Compound, System, Theory, Remark, Initial-state Ge 2p XPS shift produced by the defect at a single atomic site 4.0 Å from its center [eV], "Initial-state ΔBE(Si 2p) due to the defect (avg. of 3 atoms, 4.0 Å from defect center) [eV]", Initial-state O 1s XPS shift produced by the defect at a single atomic site 4.2 Å from its center [eV]
SiO2 on Si0.5Ge0.5(001) biaxially strained to the Si lattice constant, "Si dangling bond (backed by two Si and one Ge) (charge -1; 0.5 Å into the Si0.5Ge0.5 from the interface; nearest its centre are Si at 0.0 Å, Si at 2.4 Å and Si at 2.4 Å) in a stack", PBEsol on HSE06 geometries, atoms' shifts narrowly missed their lab check; one small model of the interface; the alloy is an ordered stand-in, -0.35, -0.35, -0.29